Calculated properties

1. GaAs, defect pair of a substitutional N impurity at the As site and a H interstitial, charge 0, spin 1/2, about C3v symmetry, nucleus: As with 4 Ga at 2.45 to 2.48 Å, 8.4 Å from the atom with the most spin, mean of 6 alike: r²SCAN on HSE06 geometries arsenic-75 quadrupolar coupling constant C_Q 11.2 MHz, N↑ − N↓ in the atom's Voronoi cell 0.001 electrons
2. GaN, defect pair of a substitutional As impurity at the N site and a substitutional Be impurity at the Ga site, charge 0, spin 1/2, about Cs symmetry, nucleus: As with 1 Be at 2.28 Å and 3 Ga at 2.29 to 2.30 Å, part of the defect and with the most spin: r²SCAN on HSE06 geometries arsenic-75 quadrupolar coupling constant C_Q 187 MHz, N↑ − N↓ in the atom's Voronoi cell 0.428 electrons